Calculated properties

Q: What does r²SCAN on HSE06 geometries give for Y on Hf's site in HfO2 [Pca21] (charge 0, spin 1/2, about C1 symmetry, nucleus: Hf with 7 O at 2.02 to 2.22 Å, 2.2 Å from the atom with the most spin) (remark: a lower, rearranged state exists; the defect's images may have set the spin's place; the electron may be partly the host's own; the isotropic part lacks core polarization)?
A: The ¹⁷⁷Hf Fermi contact hyperfine interaction is -20.7 MHz and the ¹⁷⁷Hf anisotropic hyperfine parameter b (A∥ = a + 2b) is -0.63 MHz.